| crystal | symmetry | case | method | remark | result |
|---|---|---|---|---|---|
| RuSe2 | P6_3/mmc, No. 194 | - | r2SCAN+D3(BJ) | - | density of states within about 0.2 eV of the Fermi level 0.846 states/eV per atom; shear modulus (Hill average) 20.92 GPa; Young's modulus (Hill average) 55.50 GPa; energy relative to the pyrite structure 381.6 meV/atom; Poisson's ratio (Hill average) 0.326 |
| ZrHfSbP | P-6m2, No. 187 | on the lattice of HfZrAsP | WC | - | density of states within about 0.2 eV of the Fermi level 0.215 states/eV per atom |
| CuW2Ti | P4mm, No. 99 | - | r²SCAN | - | density of states within about 0.2 eV of the Fermi level 0.928 states/eV per atom; mean Fermi velocity 2.328 10⁵ m/s |
| B2 TiRu | Pm-3m | +0.75% uniaxial strain along [111] | v2-sregTM | - | density of states within about 0.2 eV of the Fermi level 0.244 states/eV per atom; mean Fermi velocity 7.143 10⁵ m/s |
| ZrTaSTe3 | P3m1, No. 156 | - | rVV10 | - | density of states within about 0.2 eV of the Fermi level 0.684 states/eV per atom; shear modulus (Hill average) 20.46 GPa; Young's modulus (Hill average) 51.19 GPa; elastic constant C11 84.48 GPa; elastic constant C12 21.24 GPa; elastic constant C13 16.52 GPa |
| WCoPt6 | Fmmm | on the lattice of WCoNi6 | PBEsol | - | density of states within about 0.2 eV of the Fermi level 0.764 states/eV per atom |
| PbAu | P6_3/mmc, No. 194 | on the lattice of AuSn | WC+SOC | - | density of states within about 0.2 eV of the Fermi level 0.315 states/eV per atom; mean Fermi velocity 11.58 10⁵ m/s |
| AlTi4C2Te | P-6m2, No. 187 | on the lattice of Ti4AlC2Se | AM05 | - | density of states within about 0.2 eV of the Fermi level 0.293 states/eV per atom |
| GaPt6Ta | P4/mmm, No. 123 | - | PBEsol | - | density of states within about 0.2 eV of the Fermi level 0.215 states/eV per atom; shear modulus (Hill average) 99.32 GPa; Young's modulus (Hill average) 264.6 GPa; elastic constant C11 371.0 GPa; elastic constant C12 215.1 GPa; elastic constant C13 209.2 GPa |
| ThSi2-type YSi2 | I41/amd | - | r2SCAN-L | - | density of states within about 0.2 eV of the Fermi level 0.424 states/eV per atom |
| MnNi7 | Fm-3m | at 8 GPa | HSEsol | - | density of states within about 0.2 eV of the Fermi level 0.419 states/eV per atom; spin polarisation near the Fermi level -47.87 %; largest spin moment on one atom 3.796 μB |
| Co3GeSi | Cmcm, No. 63 | - | WC | - | density of states within about 0.2 eV of the Fermi level 0.612 states/eV per atom; spin polarisation near the Fermi level -10.36 %; largest spin moment on one atom 0.555 μB |
| AlCo3Ta2 | P4/mmm, No. 123 | - | r²SCAN | - | density of states within about 0.2 eV of the Fermi level 0.830 states/eV per atom |
| Al2NiB2 | P4/mbm, No. 127 | - | PBEsol+SOC | - | density of states within about 0.2 eV of the Fermi level 0.296 states/eV per atom |
| W2V5 | I4/mmm, No. 139 | - | PBEsol | - | density of states within about 0.2 eV of the Fermi level 1.213 states/eV per atom |
| CoPt2AuGe2 | P-6m2, No. 187 | - | MS1 | - | density of states within about 0.2 eV of the Fermi level 0.573 states/eV per atom |
| LiSe8 | Cm, No. 8 | - | r²SCAN | doubtful: the average over energy may be far from the value at the Fermi level itself, and can even change the other way | density of states within about 0.2 eV of the Fermi level 0.255 states/eV per atom |
| GaNb2C MAX phase | P6_3/mmc, No. 194 | -0.5% uniaxial strain along [0001] | PBEsol | - | density of states within about 0.2 eV of the Fermi level 0.428 states/eV per atom; energy relative to the unstrained cell 0.209 meV/atom; uniaxial stress, positive in tension -1.035 GPa |
| Ir6AgPt | P4/mmm, No. 123 | - | r²SCAN | - | density of states within about 0.2 eV of the Fermi level 1.443 states/eV per atom; shear modulus (Hill average) 134.3 GPa; Young's modulus (Hill average) 352.8 GPa; elastic constant C11 460.6 GPa; elastic constant C12 243.5 GPa; elastic constant C13 241.2 GPa |
| Pt3Mo | P6_3/mmc, No. 194 | - | vdW-DF-cx | - | density of states within about 0.2 eV of the Fermi level 0.720 states/eV per atom |
| YC | Cmcm, No. 63 | - | WC | - | density of states within about 0.2 eV of the Fermi level 0.440 states/eV per atom; mean Fermi velocity 4.768 10⁵ m/s |
| Cu4CdS5 | I-4, No. 82 | on the lattice of MnCu4S5 | HSE06 | - | density of states within about 0.2 eV of the Fermi level 0.468 states/eV per atom |
| Ni6Ge2Si | P-62m, No. 189 | - | PBEsol | - | density of states within about 0.2 eV of the Fermi level 0.357 states/eV per atom |
| In2Ni3AgZr2 | P-4m2, No. 115 | +3% uniaxial strain along [001], other dimensions held | HSE06 | - | density of states within about 0.2 eV of the Fermi level 0.477 states/eV per atom; energy relative to the unstrained cell 7.566 meV/atom; uniaxial stress, positive in tension 4.679 GPa |